Computed values

With RPBE, we obtain for S substituting for Si at the Σ5 (210)[001] symmetric tilt grain boundary in fluorite NiSi2 (one solute atom per 1.30 nm²) (remark: not checked against measurements) a minimum segregation energy over all sites, relative to a substitutional site in bulk NiSi2 (negative if bound) of -0.88 eV.